Calculated properties

## C₂H₆ adsorbed on the Ir (211) facet
detailed balance with unit sticking on optB88-vdW//rev-vdW-DF2 results
remark: the same calculation in rev-vdW-DF2 missed its lab check on binding energies
base-10 logarithm of the desorption rate constant in s⁻¹ at 200 °C: 10.6
base-10 logarithm of the desorption rate constant in s⁻¹ at 300 °C: 11.2
base-10 logarithm of the desorption rate constant in s⁻¹ at 400 °C: 11.7

## a-Ga-Zn-O (cation ratio Ga:Zn = 1:2), O atom (bonded to 2 Ga and 2 Zn; 2.52 Å from the defect) at an O vacancy holding one H (charge -1; as H on metal; the missing O was bonded to 1 Ga and 3 Zn; nearest metals Zn at 1.5 Å, Zn at 1.6 Å, Zn at 1.8 Å, Zn at 2.0 Å and Zn at 3.3 Å)
r2SCAN meta-GGA results
remark: not checked against measurements; a learned potential made the glass; metals trap two of the electrons, and in HSE06 such forms are almost never as stable as charge +1; without the cell's charged background, about 0.2 eV higher per unit of positive charge; with the core hole its sign may differ
initial-state oxygen 1s core-electron binding energy minus its mean value in the film without defects: 0.03 eV
defect-induced initial-state shift in the O 1s binding energy of the same atom: 0.18 eV